Simulation summary

ordered W0.5Mo0.5N (space group P3m1) by DFT-PBE (remark: doubtful: it includes the strain energy of another functional's geometry) -> E_form -0.32 eV per atom
PtNiGeSi (space group Pm) by optB88-vdW -> E_form -0.44 eV per atom
ordered Cd0.5Mg0.5Cl2 (space group C2/m) by DFT-PBE (remark: doubtful: it includes the strain energy of another functional's geometry) -> E_form -1.48 eV per atom
HfTa2NbC4 (space group R3m) by DFT-PBEsol -> E_form -0.77 eV per atom
Al2B4N3As3 (space group Amm2) by LAK (remark: doubtful: it includes the strain energy of another functional's geometry) -> E_form -0.12 eV per atom
MgAg2SiS4 (space group Aem2) by DFT-PBEsol -> E_form -0.66 eV per atom
LiFeCO4 (space group Pnma) by PBE+U -> E_form -1.92 eV per atom
ordered ReS1.5Se0.5 (space group P3m1) by rev-vdW-DF2 -> E_form -0.32 eV per atom
beta-quartz GeO2 (space group P6_222) by PBEsol+D3 (remark: doubtful: it includes the strain energy of another functional's geometry) -> E_form -1.41 eV per atom [observed: GeO2 (quartz form, P3121): formation enthalpy -540.1 kJ/mol, or -1.8658 eV/atom (298 K)]
barium lead zirconium oxide (Ba2PbZr3O9) (space group P4/mmm) by DFT (LDA) (remark: doubtful: it includes the strain energy of another functional's geometry) -> E_form -3.39 eV per atom
GeVN2F2 (space group Pm) by DFT-r2SCAN (remark: doubtful: it includes the strain energy of another functional's geometry) -> E_form -1.41 eV per atom
cesium silver nickel fluoride (Cs2AgNi3F12) (space group R-3m) by PBE+U -> E_form -2.25 eV per atom